First-principles data

crystal & symmetry & case & theory & result \\
\hline
KLaRu2O6 & P4/mmm, #123 & - & GGA-PBE & computed band-gap energy 0.00 eV \\
Y2Te2Se & - & sheet, bilayer, one layer rotated by 180°, Te directly above Te & LDA & conduction band minimum below the vacuum level 5.30 eV \\